## Ge$_{3}$S$_{4}$Sr (space group Pm), at 300 K
DFT-r2SCAN results
frequency below which heat is carried in 100 nm grains (50%): 64 cm-1
frequency below which heat is carried in 100 nm grains (90%): 149 cm-1

## FeP$_{4}$Si$_{4}$ (space group P1)
DFT-r2SCAN results
mean phonon frequency (Fe): 282 cm-1
mean phonon frequency (Si): 344 cm-1
mean phonon frequency (P): 337 cm-1

## As$_{2}$SSe$_{2}$ (space group C2/m), p-type carriers
HSE06+SOC results
highest power factor over relaxation time (with a coefficient of at least 100 microvolt per K, 300 K): 11 ×10¹⁰ W/(m K² s)

## AgSeSrTe$_{2}$Y (space group Cmcm)
r2SCAN and r2SCAN+rVV10 results
highest polar longitudinal frequency: 197 cm-1

## Ba$_{3}$O$_{12}$Sb$_{2}$SrY$_{2}$ (space group R3)
DFT-r2SCAN results
highest polar longitudinal frequency: 756 cm-1

## CoRhF6 (space group P-1)
r2SCAN+U and HSE06 results
highest polar longitudinal frequency: 664 cm-1

## BFSe (space group P3m1), at 600 K
r2SCAN+rVV10 results
frequency below which heat is carried (50%): 62 cm-1
frequency below which heat is carried (90%): 141 cm-1

## FeAl2Se3S (space group P1)
DFT-r2SCAN results
mean on site force constant (Fe): 111 N/m
mean on site force constant (Al): 177 N/m
mean on site force constant (Se): 135 N/m
mean on site force constant (S): 146 N/m